Ti3Nb2 [I4/mmm] was studied in PET-MAD-S 1.6 (machine-learned potential), where its volume per atom equals 18 Å³ per atom.